Within HSE06, a neutral sulfur-on-platinum antisite defect (6-fold site) in Pt<sub>2</sub>AgS<sub>3</sub> (space group P-3m1, trigonal) (36-atom cell) is found to have a calculated widest gap near the Fermi level of 0.374 eV and a calculated gap between filled and empty levels of 0.374 eV.
Within CAM-B3LYP, TiSn<sub>4</sub>S<sub>9</sub>Se (space group P1, triclinic) is found to have a calculated widest gap near the Fermi level of 3.356 eV and a calculated gap between filled and empty levels of 3.356 eV.